Calculated properties

| Crystal | Space group | Theory | Unsigned quadrupole coupling constant (QCC) of Li [MHz] | Highest-frequency Li NQR line [MHz] |
|---|---|---|---|---|
| Rb2LiNpCl6 | C2/m, no. 12 | r2SCAN+U | 0.013 | 0.007 |